HfRh2Pt in P4/mmm was studied in PBEsol, where its formation energy from the elements equals -0.91 eV per atom.

Within MACE-MPA-0 (machine-learned potential), Cr2 Hf1 N1 in No. 129 is found to have a formation energy from the elements of -0.82 eV per atom.

Within HSE06, Al6 Cu1 La1 in No. 123 (remark: doubtful: it includes the strain energy of another functional's geometry) is found to have a formation energy from the elements of -0.34 eV per atom.

Within PET-OMAD-S (machine-learned potential), Sc3AlN in Pm-3m is found to have a formation energy from the elements of -1.18 eV per atom.

Within r2SCAN, Au4 B1 Ni2 Ti2 in No. 139 is found to have a formation energy from the elements of -0.03 eV per atom.

Al4 As1 Sb3 in No. 115 was studied in LDA (remark: doubtful: it includes the strain energy of another functional's geometry), where its formation energy from the elements equals -0.20 eV per atom.

Ca3 Mg1 Se4 in No. 221 was studied in LDA, where its formation energy from the elements equals -1.95 eV per atom.

Within WC, Pd3 Ti4 V1 in No. 123 (remark: doubtful: it includes the strain energy of another functional's geometry) is found to have a formation energy from the elements of -0.42 eV per atom.

Br5 Cl1 Sn2 Sr1 in No. 8 was studied in PBEsol, where its formation energy from the elements equals -1.39 eV per atom.

As1 Ba3 Br3 in No. 221 was studied in PET-OMat-S (machine-learned potential), where its formation energy from the elements equals -1.94 eV per atom.

Within SCAN, Pt1 Te3 in No. 123 is found to have a formation energy from the elements of 0.04 eV per atom.

Within HSE06+D3(BJ), orthorhombic antimony selenide is found to have a formation energy from the elements of -0.28 eV per atom. Measurements on it find a formation enthalpy of -127.7 kJ/mol, or -0.2647 eV/atom (298 K).

C3 Si1 Ti1 W1 in No. 156 was studied in optB88-vdW, where its formation energy from the elements equals 0.05 eV per atom.

Al1 Ga2 O7 Sb1 in No. 8 was studied in r2SCAN, where its formation energy from the elements equals -2.00 eV per atom.

Within PBEsol, Fe1 Ga1 in No. 221 is found to have a formation energy from the elements of -0.14 eV per atom.

Within r2SCAN, Ca1 Cl3 Li1 in No. 161 is found to have a formation energy from the elements of -2.46 eV per atom.

Within N12, LaAu4Zn in F-43m is found to have a formation energy from the elements of -0.38 eV per atom.

Al1 Ga3 N3 P1 in No. 6 was studied in r2SCAN, where its formation energy from the elements equals -0.63 eV per atom.

Within RPA@r2SCAN, Al3GaN4 in Amm2 is found to have a formation energy from the elements of -1.32 eV per atom.

Within PBEsol, Pb2SnZnSe4 in Pm is found to have a formation energy from the elements of -0.41 eV per atom.

Within r2SCAN, KC in Immm is found to have a formation energy from the elements of 0.08 eV per atom.

Within r2SCAN, As1 Be4 K4 P3 in No. 44 is found to have a formation energy from the elements of -0.55 eV per atom.

Within optB88-vdW, Ca2 Cd1 S1 Te2 in No. 71 is found to have a formation energy from the elements of -1.42 eV per atom.

Within PET-OMAD-S (machine-learned potential), Ga3 Si4 Zn1 in No. 44 is found to have a formation energy from the elements of 0.24 eV per atom.